1. scandium iridium palladium boride ScIrPdB2 (No. 119): r²SCAN+rVV10 density of states N(E) averaged over approximately EF ± 0.2 eV 0.292 states/eV per atom
2. calcium copper oxide CaCuO2 (No. 65), at 8 GPa: vdW-DF2 density of states N(E) averaged over approximately EF ± 0.2 eV 0.270 states/eV per atom
3. Pt2VS6 (C2/m), on the lattice of Pt2TaS6: r²SCAN+rVV10 density of states N(E) averaged over approximately EF ± 0.2 eV 0.468 states/eV per atom, degree of spin polarisation around EF 85.90 %, highest spin moment of any atom 1.288 Bohr magnetons
4. calcium copper arsenide CaCuAs (No. 109): SCAN density of states N(E) averaged over approximately EF ± 0.2 eV 0.246 states/eV per atom
5. LaPt4CuGa2 intermetallic (No. 166): r2SCAN density of states N(E) averaged over approximately EF ± 0.2 eV 0.363 states/eV per atom
6. bismuth telluride BiTe (No. 216): HSE06 (remark: doubtful) density of states N(E) averaged over approximately EF ± 0.2 eV 0.765 states/eV per atom, mean carrier speed at the Fermi energy 6.656 10⁵ m/s
7. MnNi (Cmmm): MS-B86bl density of states N(E) averaged over approximately EF ± 0.2 eV 0.972 states/eV per atom, degree of spin polarisation around EF 19.38 %, highest spin moment of any atom 3.205 Bohr magnetons
8. VNi5 intermetallic (No. 12), on the lattice of TiNi5: r2SCAN density of states N(E) averaged over approximately EF ± 0.2 eV 1.049 states/eV per atom